Q: What does r2SCAN meta-GGA give for Ni<sub>2</sub>Ta (space group Fd-3m)?
A: The formation energy is -0.2 eV per atom.